Calculated properties

thermal ALD of Cu on Cu(111) from [Cu(Me-amd)]2, then HI, then H2, doses: 10 Pa for 2 s then 100 Pa for 10 s then 100 Pa for 10 s, with 5 s purges, Me-amd: N,N'-dimethylacetamidinate
functional: a mean-field microkinetic model on RPBE//rev-vdW-DF2 (worse than guessing on published processes)
remark: this model missed its lab check; the precursor already loosens a ligand as it lands; the model has no sink for the precursor's carbon, so any that stays limits growth; no growth of Cu; that may be false, as this functional puts deposition too far uphill
net growth per cycle (GPC) of Cu at 100 °C: 0.00 atoms/nm²
net growth per cycle (GPC) of Cu at 200 °C: -0.011 atoms/nm²